{"compound": "(101) surface of α-cristobalite SiO2 with a single-silanol density of 4.9 nm⁻²", "system": "etch step (*O)SiF3 + H2O(g) + H2O(g) → *OH + H2O(g) + SiF3(OH)(g) (H2O breaking the last Si-O back bond, with a second H2O as the proton's relay; once the site has reacted with 2 HF), 1.63 nm² supercell", "method": "HSE06-D3(BJ)//r2SCAN+rVV10", "remark": "r2SCAN+rVV10 missed its lab check on barriers; a higher saddle may lie on the way; the saddle covers only a later part of the step; the saddle covers only part of the step", "reverse activation energy relative to the adsorbed products [eV]": 0.72}
{"compound": "Si(110), with one H on each top Si atom", "system": "etch step (*Si)(*SiH)2SiBr + Br(g) → (*SiH)2SiBr2 + *Si• (Br• breaking the Si-Si back bond), 1.25 nm² cell", "method": "rev-vdW-DF2//r2SCAN+rVV10", "remark": "r2SCAN+rVV10 missed its lab check on barriers; a barrierless path may exist; a lower path may exist; semilocal DFT tends to lower or remove radicals' barriers; the etchant has already bound at the start; the saddle covers only part of the step; the saddle may be that of another motion", "transition-state energy relative to the final state, E_TS − E_FS [eV]": 0.55}